- BaZrWN$_4$ (barium zirconium tungsten nitride) (space group P2$_1$/m, #11): r2SCAN conduction-band effective mass 1.07 m_0
- LiPVO4F (space group P-1), Sn substituting for P, 1 in 4: HSE06 theoretical energy gap between occupied and unoccupied states 2.525 eV, net spin magnetic moment per cell 7 μB, largest on-site spin moment 1.633 μB
- TaMn2Si (space group Fm-3m), (110) surface, 8.2 Å film: r2SCAN DOS within ~0.2 eV of E$_F$ 0.556 states/eV per atom, degree of spin polarisation around E$_F$ -19.62 %, largest on-site spin moment 2.685 μB
- Ca5MgTe4S2 (space group C2/m): SG4 (remark: doubtful: it includes the strain energy of another functional's geometry) Ca$_5$MgS$_6$–Ca$_5$MgTe$_6$ mixing energy (C2/m endmembers as reference) 49.43 meV/atom
- BaLaNO (space group R3m, #160): r2SCAN formation enthalpy -2.10 eV per atom
- Ga4Al3P7 (space group Imm2), Sn substituting for Ga (site 1 of 2), 1 in 8: LDA (remark: doubtful: it includes the strain energy of another functional's geometry) substitution energy 1.73 eV
- intermetallic Ti$_4$VPd$_3$ (space group P4/mmm, #123), (110) facet, 6.1 Å thick film: LDA work function 3.99 eV
- intermetallic Mg$_2$Rh$_2$Zn (space group P4/mbm, #127), (100) facet, 12.9 Å thick film: PBEsol theoretical VBM–CBM gap 0.00 eV
- Hf$_3$TaS$_4$Se$_4$ (space group Cm, #8), Se$_{\mathrm{S}}^{×}$ (site 2 of 4), 24-atom supercell, referenced to the pure elements: optB88-vdW (remark: doubtful: it includes the strain energy of another functional's geometry) formation energy E$_f$ 0.76 eV
- Pd3ZnIn2 (space group P4/mmm), (101) surface, 12.0 Å film: r²SCAN+SOC theoretical VBM–CBM gap 0.00 eV
- TaW6 (space group I4/mmm), (100) surface, 4.8 Å film: r2SCAN work function 4.11 eV
- La2IrNi4Sb3 (space group P-4m2): r2SCAN formation enthalpy -0.61 eV per atom
- Sr$_3$NbFe$_2$O$_9$ (strontium niobium iron oxide) (space group P-3m1, #164), V$_{\mathrm{Fe}}^{×}$, supercell of 45 atoms: r²SCAN+rVV10 DOS within ~0.4 eV of E$_F$ 0.037 states/eV per atom, degree of spin polarisation around E$_F$ 43.22 %, net spin magnetic moment per cell 19 μB, largest on-site spin moment 3.773 μB
- Pb$_5$MgTeSe$_3$S$_2$ (space group I4mm, #107): HSE06 mass density 7.276 g/cm3, ⟨d$_{NN}$⟩ 2.863 Å, unit-cell edge length a 6.130 Å, lattice constant c 36.18 Å, average nearest-neighbor distance for sulfur atoms 2.627 Å, average nearest-neighbor distance for tellurium atoms 2.995 Å
- MgScS$_2$ (magnesium scandium sulfide) (space group R-3m, #166), (11-20) facet, 5.4 Å thick film: r2SCAN work function 2.91 eV
- Ti2PtNiSi2 (space group R3m): DD-PBE0 theoretical widest gap in the density of states around E$_F$ 1.122 eV, theoretical energy gap between occupied and unoccupied states 1.122 eV
- LiPoO2Br (space group P21/m), (010) surface, 8.2 Å film: HSE06 theoretical min. direct gap 3.868 eV
- Rb$_2$TcBr$_2$I$_4$ (space group C2/m, #12), (110) facet, 12.3 Å thick film: MS-B86bl (remark: doubtful: it includes the strain energy of another functional's geometry) surface energy σ 0.00 J/m²
- intermetallic VCo$_2$Ga$_3$ (space group P4/mmm, #123): PBEsol DOS within ~0.4 eV of E$_F$ 0.663 states/eV per atom
- Ga$_7$P$_3$As$_4$ (space group R3m, #160), V$_{\mathrm{Ga}}^{×}$ (site 5 of 7), 42-atom supercell, referenced to the pure elements: PET-OMat-S (machine-learned potential) formation energy E$_f$ 3.99 eV
- Ruddlesden-Popper Sr2TiO4 (space group I4/mmm): r2SCAN unit-cell edge length a 3.894 Å, lattice constant c 12.61 Å; vs experiment: a = 3.879, c = 12.593 Å (tetragonal layered perovskite, powder, from SrCO3 + TiO2, annealed 1100 C, X-ray diffraction)
- RuCo$_4$Si$_5$ (ruthenium cobalt silicide) (space group P4/mmm, #123), (101) facet, 11.1 Å thick film: HSE06 (remark: doubtful: it includes the strain energy of another functional's geometry) surface energy σ 0.80 J/m²
- TaS$_2$ (tantalum sulfide) (space group R-3m, #166), In$_{\mathrm{Ta}}$, 8.33% In-doped: optB88-vdW (remark: doubtful: the cells may differ in a second way, such as a distortion that only some of them made, so their differences needn't come from the stated change) DOS within ~0.4 eV of E$_F$ 0.318 states/eV per atom
- intermetallic Y$_2$Pt$_3$Cu (space group P6$_3$/mmc, #194), Ta$_{\mathrm{Y}}$, on 1 of 12 sublattice sites: PET-OMat-S (machine-learned potential) substitution energy 2.41 eV
- ZrSnS$_4$ (zirconium tin sulfide) (space group C2/m, #12), sheet, 1 layer thick: HISS E$_{vac}$ − E$_{CBM}$ 5.13 eV
- intermetallic HfNb$_2$Sn (space group P2$_1$/m, #11), (010) facet, 7.2 Å thick film: r2SCAN work function 3.86 eV
- Hf$_2$Nb$_2$CN$_3$ (space group P4/mmm, #123), Mo$_{\mathrm{Hf}}$ (next to 6 N), on 1 of 8 sublattice sites: r2SCAN unit-cell edge length a 4.456 Å, lattice constant c 4.530 Å, mean dopant–neighbour distance over the 6 closest atoms 2.254 Å, change in average atomic volume -0.641 %
- cinnabar HgTe: r2SCAN theoretical widest gap in the density of states around E$_F$ 0.953 eV, theoretical energy gap between occupied and unoccupied states 0.953 eV; vs experiment: HgTe (F-43m): band gap = 0.0 eV (300 K)
- CrAsSe (space group P2$_1$3, #198), (001) facet, 12.1 Å thick film: HSE12 (remark: doubtful: the run may have ended in a false, metastable or unconverged electronic or spin state) ionisation energy 5.55 eV
- intermetallic SrNiIn$_4$ (space group Cmcm, #63): r²SCAN+rVV10 DOS within ~0.4 eV of E$_F$ 0.380 states/eV per atom
- V$_4$SiSb$_2$ (space group I4/mcm, #140), (101) facet, 4.2 Å thick film: r2SCAN DOS within ~0.2 eV of E$_F$ 0.720 states/eV per atom
- intermetallic CaGa$_3$Al (space group I4mm, #107): MS1 DOS within ~0.4 eV of E$_F$ 0.218 states/eV per atom